DFT results

| formula | space group | case | method | remark | result | observed |
|---|---|---|---|---|---|---|
| RbLiZnS$_{2}$ | C2/c, No. 15 | (100) biaxial strain, ε$_{∥}$ = +4.5%, ε$_{⊥}$ = 0 | DFT (PBEsol) | - | total (electronic + ionic) dielectric constant 12.0 | - |
| stannite Cu2ZnSiTe4 | I-42m | +2.4% biaxial strain in the (100) plane, other dimensions held | HISS+SOC | - | theoretical lowest direct band-gap energy E$_{dir}$ 1.172 eV; strain energy 11.08 meV per atom; mean in-plane normal stress in the tension-positive convention 2.628 GPa | unstrained Cu2ZnSiTe4 (tetragonal, I-42m): band gap = 1.47 eV |
| Na$_{6}$Al$_{2}$As$_{3}$P | Cm, No. 8 | - | HSEsol | - | theoretical energy band gap 1.72 eV | - |
| Ga$_{4}$Se$_{2}$TeS$_{3}$ | P1, No. 1 | - | DFT (PBEsol) | - | effective mass of electrons 0.17 m_e | - |
| FePtO$_{3}$ | R$\bar{3}$, No. 148 | - | DFT (r2SCAN) | not the ground state | net spin moment 0.00 Bohr magnetons per atom | - |
| BTe | Fmm2, No. 42 | - | DD-r2SCANH | - | theoretical energy band gap 2.06 eV | - |
| Sr3Zn3BiAs2H3 | R3 | at 5 GPa | DFT (r2SCAN) | without LO-TO splitting | highest phonon wavenumber at q = 0 (without LO–TO splitting) 1319 cm-1 | - |
| PdTeSe$_{4}$ | P2/m, No. 10 | - | SCAN | doubtful: it includes the strain energy of another functional's geometry | formation energy per atom -0.15 eV/atom | - |
| BaAu$_{2}$SiTe$_{3}$Se | P1, No. 1 | - | DFT (r2SCAN) | - | min. optical phonon freq. at Γ (imag. as negative) 19.54 cm-1 | - |
| antifluorite dilithium telluride | - | (001) biaxial strain, ε = -1.5% | r2SCAN+D3(BJ) | - | strain energy 1.816 meV per atom; mean in-plane normal stress in the tension-positive convention -0.885 GPa | - |
| C15 TiCo2 | Fd-3m | - | hybrid DFT (HSE06) | - | electronic DOS in a window of about ±0.2 eV centered on the Fermi energy 1.004 states/eV per atom | - |
| Cd$_{3}$Zn$_{2}$STe$_{4}$ | R3m, No. 160 | - | r2SCAN50+SOC | - | theoretical energy band gap 3.16 eV | - |
| M'-type gadolinium orthotantalate | - | - | PBEsol+U | - | highest spin moment of any atom 6.848 μB | - |
| ZrNbV$_{4}$ | F$\bar{4}$3m, No. 216 | uniaxial strain ε = +1% along [111] | rVV10 | - | electronic DOS in a window of about ±0.2 eV centered on the Fermi energy 1.797 states/eV per atom | - |
| B2Al4P5As | P3m1 | -0.75% biaxial strain in the (0001) plane | MS2 | - | theoretical energy band gap 0.81 eV | - |
| ZrSiC2 | P3m1 | - | TASK | doubtful | effective mass of electrons 0.26 m_e | - |
| NbNi6Si | P-6m2 | - | SCAN+rVV10 | - | electronic DOS in a window of about ±0.2 eV centered on the Fermi energy 0.381 states/eV per atom | - |
| CaSc$_{2}$TiO$_{6}$ | R3, No. 146 | - | MACE-MPA-0 (machine-learned potential) | - | second-order elastic constant C$_{44}$ 64.47 GPa; Voigt-Reuss-Hill Poisson ratio ν$_{VRH}$ 0.298; longitudinal wave velocity of the polycrystalline aggregate 7.976 km s⁻¹; transverse sound velocity v$_{t}$ of the polycrystalline aggregate 4.275 km s⁻¹; Debye temperature from elastic constants 618.1 K | - |
| Cl4 Ga1 O1 Ta1 | C2 | - | optB88-vdW | - | theoretical lowest direct band-gap energy E$_{dir}$ 2.301 eV | - |
| CsHSe | P2$_{1}$/m, No. 11 | - | PET-OMAD-S (machine-learned potential) | - | min. optical phonon freq. at Γ (imag. as negative) 19.35 cm-1 | - |
| Ba$_{4}$CdTe$_{5}$ | I4/mmm, No. 139 | - | hybrid DFT (HSE06) | - | formation energy per atom -1.64 eV/atom | - |
| NaMg$_{2}$GaO$_{4}$ | I$\bar{4}$2m, No. 121 | - | optPBE-vdW | doubtful | harmonic average of the effective mass of holes over crystal directions 6.980 m_e | - |
| Be$_{2}$Zn$_{2}$TeSe$_{3}$ | Pm, No. 6 | (100) biaxial strain, ε = +1% | DFT (r2SCAN) | - | cell volume per atom 21.6 Å3/atom | - |
| MgCuGaSe$_{3}$ | Cm, No. 8 | - | rMS-RPBEl | doubtful: it includes the strain energy of another functional's geometry | formation energy per atom -0.65 eV/atom | - |